bcc Mo Σ5 (001) twist grain boundary containing O, one solute atom per 0.99 nm² by r²SCAN (remark: this method missed its lab check) → segregation energy from an interstitial site in bulk Mo (negative if bound) (most stable site) -2.71 eV
H at the coincidence interface of Mo(001) with TiN(001), one solute atom per 0.79 nm², matched at 8:9 surface cells, rotated by 45°, TiN strained by -0.7% and -0.7% by PBEsol (remark: not checked against measurements; an idealized interface, with no sites tried inside the TiN) → segregation energy from an interstitial site in bulk Mo (negative if bound) (most stable site) -0.79 eV
B at the Mo(110)/TaN(0001) coincidence interface with Ta-terminated WC-type TaN, one solute atom per 1.05 nm², matched at 15:14 surface cells, rotated by 0.4°, TaN strained by 1.4% and -0.7% by r²SCAN (remark: not checked against measurements; an idealized interface, with no sites tried inside the TaN) → segregation energy from an interstitial site in bulk Mo (negative if bound) (most stable site) -2.00 eV